Simulation summary

Q: What does HSE06 give for Al on Si's site next to interstitial Cu in α-quartz SiO2 (P3221) (charge +1, spin 1/2, about C1 symmetry, nucleus: O with 1 Si at 1.64 Å, 1 Al at 1.81 Å and 1 Cu at 1.86 Å, 1.86 Å from the atom with the most spin)?
A: The net p spin on the atom (in its PAW sphere) is 0.061 electrons.

Q: What does HSE06 give for As$_{\mathrm{Si}}$ in beta-Si$_3$N$_4$ (charge 0, spin 1/2, about Cs symmetry, nucleus: N with 2 Si at 1.73 Å and 1 As at 1.84 Å, 1.84 Å from the atom with the most spin) (remark: this charge is never the stable one)?
A: The net p spin on the atom (in its PAW sphere) is 0.040 electrons.